According to ωB97M-V//ωB97X-D3(BJ), the gas-phase proton-transfer reaction SiCl(CH3)3 + CH3OH → Si(CH3)3(OCH3) + HCl has a reaction enthalpy at 298 K of 5.0 kJ/mol, a Gibbs energy of reaction at 100 °C and 1 bar of 8.8 kJ/mol, a Gibbs energy of reaction at 200 °C and 1 bar of 10.2 kJ/mol, a Gibbs energy of reaction at 300 °C and 1 bar of 11.6 kJ/mol and a Gibbs energy of reaction at 400 °C and 1 bar of 13.0 kJ/mol.
According to rev-vdW-DF2, CHNH(ads) → CH(ads) + NH(ads) on IrSi(011) with Si termination, axes b < a < c has a C-N distance in the transition state (breaking bond) of 2.24 Å, a magnitude of the transition state's imaginary frequency (rigid slab) of 224 cm-1, a net Bader charge on the adsorbate in the transition state of -1.15 e and a zero-point correction to the forward barrier of -0.10 eV.
According to r2SCAN, Sn on Hf's site next to a vacancy of O in monoclinic HfO2 (P21/c) (on the O site with 3 Hf neighbours at a mean 2.08 Å, net spin 0 μB at charge +2 and 1 μB at charge +1, in a metastable form at charge +2) (remark: one charge is never the lowest (negative U); this method missed its lab check) has a transition level above valence band (+2/+1) of 2.35 eV and a transition level below conduction band (+2/+1) of 2.24 eV.
According to RPBE+D4, interstitial O at the coincidence interface of Si-terminated CoSi2(111) with two sheets of graphene (one solute atom per 1.10 nm², matched at 3:7 surface cells, rotated by 10.9°, graphene strained by 0.1% and 0.1%) (remark: the same calculation in r2SCAN missed its lab check; an idealized interface, with no sites tried inside the graphene) has a Rice-Wang change in the work of separation per solute atom (negative if embrittling) (solute on the CoSi2 fracture surface) of -0.12 eV.
At the r2SCAN + SOC level, orthorhombic HfRuSi (Ima2) (DFT-r2SCAN optimised structure, c0 < a0 < b0) shows a product ρλ of resistivity and mean free path (constant mean free path, along a) of 14.4 ×10⁻¹⁶ Ω m², a product ρλ of resistivity and mean free path (constant mean free path, along b) of 78.0 ×10⁻¹⁶ Ω m², a product ρλ of resistivity and mean free path (constant mean free path, along c) of 61.5 ×10⁻¹⁶ Ω m² and a product ρλ of resistivity and mean free path (constant mean free path, from the conductivity's mean over directions) of 30.4 ×10⁻¹⁶ Ω m².
At the ωB97M(2)//PBE0-D3(BJ) level, the gas-phase reaction Al(NEtMe)3 → Al(NEtMe)2 + NEtMe (remark: not checked against measurements) shows a bond dissociation enthalpy at 298 K of 385.2 kJ/mol.
According to r2SCAN, interstitially incorporated Bi in amorphous Si3N4 (total cell charge +2, mean over cells of the lowest-energy site) (remark: this method missed its lab check; a learned potential made the glass; the guest binds to a flaw of the glass in some cells) has a distance from Bi to its nearest atom of 2.27 Å.
According to harmonic transition-state theory on r2SCAN+rVV10//rev-vdW-DF2, ring cleavage of surface-bound cyclo[CH(O)CHCHCHCHCH] to give the open-chain species CHCHCHCHCHCHO* on Rh(111) (remark: the same calculation in rev-vdW-DF2 missed its lab check on barriers; the slab's lower magnetic state isn't used) has a log10 of the forward rate constant in s⁻¹ (200 °C) of 4.2, a log10 of the forward rate constant in s⁻¹ (300 °C) of 5.9, a log10 of the forward rate constant in s⁻¹ (400 °C) of 7.0 and a log10 of the backward rate constant in s⁻¹ (300 °C) of 3.2.
At the harmonic transition-state theory on RPBE//rev-vdW-DF2 level, the reaction Ru(chd)(CO)3* → Ru(CO)3* + chd* on Ru(0001) precovered with 3.8 NH per nm² (1.59 nm² cell, chd: 1,3-cyclohexadiene) (remark: the barrier may be too high, as the path starts above the reactants' lowest state; only an estimate, as no saddle converged; may be too fast, as any rise to the separated fragments isn't counted) shows a log10 of the forward rate constant in s⁻¹ (200 °C) of -4.2, a log10 of the forward rate constant in s⁻¹ (300 °C) of -0.9, a log10 of the forward rate constant in s⁻¹ (400 °C) of 1.4 and a log10 of the reaction probability per collision from the gas (300 °C, if the layer doesn't block it) of -16.7.
At the HSE06 on r2SCAN geometries level, a Ga atom (bonded to 4 O; 2.25 Å from the defect) at an O vacancy (charge +2; the missing O was bonded to 2 Ga and 1 Zn; nearest metals Ga at 2.2 Å, Zn at 2.3 Å, Ga at 2.6 Å, Zn at 3.0 Å and Ga at 3.3 Å) in amorphous InGaZnO4 with a low mass density of 5.24 g cm⁻³ (remark: such values missed their lab check; a learned potential made the glass; the structure isn't a minimum in HSE06; includes a lasting rearrangement of the glass) shows a quadrupole coupling C_Q of ⁷¹Ga of 19.8 MHz.
At the rev-vdW-DF2//r2SCAN+rVV10 level, the reaction N-H* + Ru(EtCp)(dmpd) → N-Ru(dmpd)* + EtCpH (Ru(EtCp)(dmpd) = (2,4-dimethylpentadienyl)(ethylcyclopentadienyl)ruthenium) at a full inhibitor layer of acetylacetone (enol) (bound by Hacac + NH2* → C5H7O2* + NH3; 3.4 per nm²), less one molecule per cell, on a-Si3N4 with an areal density of 4.3 per nm² for NH2 and 4.3 per nm² for NH (surface cell area 1.16 nm²) (remark: not checked against measurements; a spectator ligand has slipped on or left its metal; its edge-sharing tetrahedra may be unusually reactive; one patch of a glass that a learned potential made; the slab has a lower form) shows a transition-state energy (relative to the separated reactants) of 2.71 eV, a shift of the transition-state energy by the inhibitor (inhibited less uninhibited surface, each at its best site) of 1.54 eV and a reaction energy (from the separated reactants to the adsorbed products) of 1.99 eV.
According to scalar-relativistic r2SCAN, the K–Ir pair (neutral atoms, isolated) (interaction energy as a fraction of the bare internuclear repulsion, lowest state identified) (remark: not checked against measurements) has a screening function (0.7 Å apart) of 0.0213, a screening function (0.8 Å apart) of 0.0144 and a screening function (0.9 Å apart) of 0.00970.
According to LAK on r2SCAN geometries, an O atom (bonded to 1 In and 2 Ga; 3.32 Å from the defect) at an O vacancy (charge 0; the missing O was bonded to 3 In and 1 Ga; nearest metals Ga at 1.8 Å, In at 1.8 Å, In at 2.2 Å, In at 2.5 Å and Ga at 3.3 Å) in amorphous In-Ga oxide (In:Ga = 1:1) (remark: such values missed their lab check; a learned potential made the glass) has a quadrupole coupling C_Q of ¹⁷O of 4.82 MHz.
According to transition-state theory on r2SCAN+rVV10 (no better than guessing on published processes), the initial uptake of MoCl5 after the inhibitor 1-octanethiol (100 Pa; a layer with a one-molecule gap in each cell wherever it stays) on bare Mo(110) versus amorphous Si3N4 with 4.3 NH2 and 4.3 NH per nm² (precursor at 10 Pa) (remark: this method missed its lab check on sticking probabilities; first steps on ideal surfaces, not a film's selectivity; one patch of a glass that a learned potential made; the limits are for a further step that takes 1 s or no time; the slab has a lower form; this approach missed its lab check on selectivity; uptake on Mo(110) is rough; uptake on Si3N4 may be too high) has a lower limit of log10 of the uptake rate on Mo(110) over that on Si3N4 (250 °C) of -1.3 and a upper limit of log10 of the uptake rate on Mo(110) over that on Si3N4 (250 °C) of 0.0.
According to PBEsol (partly with r2SCAN force constants) + T-matrix and Boltzmann transport, a titanium-on-gallium substitution (TiGa) in zinc-blende AsGa (F-43m) (1E20 defects/cc, defect charge +1, free-carrier scattering off) (remark: the same calculation in r2SCAN missed its lab check on dopants that give free carriers; from a small supercell, whose images affect the defect strongly) has a lattice thermal conductivity at 300 K (with only the defect's mass change) of 34.7 W/(m K).
According to r2SCAN on r2SCAN+rVV10 geometries, an O atom (in ClH3MoO3; bonded to H and Mo; donating an H bond to O) of the adsorbed product of the step O-MoCl2(OH)2* + H2O → O-MoCl(OH)3* + HCl (earlier: MoCl5 binds at O-H and loses Cl as HCl, then H2O replaces the grafted group's Cl with OH, releasing HCl (twice)) on silanol-terminated SiO2 (α-cristobalite, (101) face) with 4.9 single ≡Si–OH sites per nm² (adsorbed at a surface density of 0.61 × 10¹⁴ per cm²) (remark: the product may have lower forms) has a Bader charge of O (ground state) of -1.11 e, a Bader charge of O (with the core hole, counting its charge) of -0.74 e and an adsorbate's gain of Bader electrons with the core hole (which overstates the charge transfer) of 0.21.
At the rev-vdW-DF2//r2SCAN+rVV10 level, an inhibitor layer of hexamethyldisilazane (bound by SiMe3(NHSiMe3) → Si2C6H18N* + ½ H2) on clean Cu(111) surface (surface cell area 1.48 nm²) (remark: r2SCAN+rVV10 missed its lab check on layers' densities and losses; the full layer is unfavourable at 200 °C and 100 Pa; this layer may not form) shows a saturation coverage (until sites run out or further molecules gain over 0.5 eV less than the first) of 2.7 molecules per nm².
At the LAK + Landauer transport level, the Σ21 (541)[-111] symmetric tilt grain boundary in CsCl-type RuAl (remark: the same calculation in r2SCAN missed its lab check on pure metals' clean boundaries) shows a specific resistance of 0.773 fΩ m², a mean electron reflection probability of 51.2 % and a Landauer conductance per area of 0.6631 ×10¹⁵ S/m².
According to r2SCAN with HSE06 band edges, Ni on C's site in C (Fd-3m) (in the growth that favours it most, with chemical potentials relative to the elements of 0 eV for Ni and 0.12 eV for C) (remark: not checked against measurements) has a formation energy with Fermi level at valence band top (charge +1) of 6.09 eV, a formation energy with Fermi level at valence band top (charge 0) of 7.87 eV, a formation energy with Fermi level at valence band top (charge -1) of 10.59 eV, a formation energy with Fermi level at valence band top (charge -2) of 15.45 eV and a formation energy with Fermi level in mid gap of 7.87 eV.
At the r2SCAN+rVV10 level, tetragonal (P42/nmc) HfO2 with Ce on 12.5% of the cation sites (clamped to the polar phase's (111) plane at 0% biaxial strain, in its own lowest orientation, one quasi-random Hf28Ce4O64 cell) (remark: the tetragonal cell is distorted, and is tetragonal only on average) shows a mean Born effective charge of Ce of 5.32 e, a mean Born effective charge of Hf of 5.29 e and a mean Born effective charge of O of -2.65 e.
According to ωB97M-V/SMD//B3LYP-D4 with no outer waters, [InF2(H2O)4]+ (solvent: water) (singlet with an octahedral ligand arrangement) (remark: a structure keeps a stray imaginary mode) has a HOMO energy of -12.253 eV, a LUMO energy (may be a diffuse state) of 0.030 eV, a continuum solvation energy of -375.4 kJ/mol and a dipole moment (about the center of mass) of 5.06 D.
At the DD-PBE0 on HSE06 geometries level, C on O's site next to N on O's site in α-Al2O3 (R-3c) (charge 0, spin 1/2, about C1 symmetry, nucleus: Al with 5 O at 1.87 to 2.00 Å and 1 C at 2.04 Å, 2.04 Å from the atom with the most spin) (remark: the isotropic part lacks core polarization) shows an isotropic ²⁷Al hyperfine coupling a of 41.6 MHz and an axial ²⁷Al hyperfine coupling b (A∥ = a + 2b) of 6.32 MHz.
At the HSE06 level, interstitial Hf near the interface of monoclinic HfO2(001) on amorphous SiO2 (1.1 Å into the amorphous SiO2 from interface 2, bonded to 5 O at charge +4, bonded to 6 O at charge -2) (remark: one site in one model; the defect moves or rebonds away from this site) shows a net spin moment (charge state +4) of 0.00 μB, a length of the Hf atom's shortest bond, to O (charge state +4) of 1.912 Å and an intrinsic atomic orbital (IAO) charge of the Hf atom (charge state +4) of 1.69 e.
According to rev-vdW-DF2, SiF3N(CH3)2/t-WSi2(112) (Si-terminated) (remark: this method missed its lab check on binding energies) has a harmonic free energy of adsorption at 10 Pa (200 °C) of 0.57 eV, a harmonic free energy of adsorption at 10 Pa (300 °C) of 0.85 eV and a harmonic free energy of adsorption at 10 Pa (400 °C) of 1.12 eV.